| Compound | System | Method | Result |
|---|---|---|---|
| gas-phase reaction Ru(cymene)(chd) + CH3 → Ru(cyclo[C(C(CH3)2)CHCHC(CH3)CHCH])(chd) + CH4 | chd: 1,3-cyclohexadiene, cymene: p-cymene | ωB97X-D3(BJ) | C–H bond distance (reacting bond, first reactant) 1.10 Å; Mayer bond order of the first reactant's reacting carbon–hydrogen bond 0.92; Hirshfeld charge of Ru in the first reactant 0.32 e; Hirshfeld charge q(C) at the first reactant's reaction site -0.03 e |
| gas-phase abstraction Pt(CH3)3Cp + NH2 → Pt(CH2)(CH3)2Cp + NH3 | - | ωB97X-D3(BJ) | C–H bond distance (reacting bond, first reactant) 1.10 Å; Mayer bond order of the first reactant's reacting carbon–hydrogen bond 0.94; Hirshfeld charge of Pt in the first reactant 0.49 e; Hirshfeld charge q(C) at the first reactant's reaction site -0.22 e |
| transition state of the gas-phase abstraction Al(CH3CH(CH3)O)(CH3)2 + O → Al(CH3CH(CH2)O)(CH3)2 + OH | along the triplet reaction path | ωB97X-D3(BJ) | r_C–H (breaking bond) 1.25 Å; order of the breaking carbon-hydrogen bond from Mayer analysis 0.63; d(O–H) of the forming bond 1.29 Å; Mayer bond order of the incipient O···H bond 0.36 |
| gas-phase abstraction Ir(MeCp)(chd) + O → Ir(cyclo[CH2CHCHCHCHCH])(MeCp) + OH | chd: 1,3-cyclohexadiene | ωB97X-D3(BJ) | C–H bond distance (reacting bond, first reactant) 1.11 Å; Mayer bond order of the first reactant's reacting carbon–hydrogen bond 0.93; Hirshfeld charge of Ir in the first reactant 0.15 e; Hirshfeld charge q(C) at the first reactant's reaction site -0.08 e |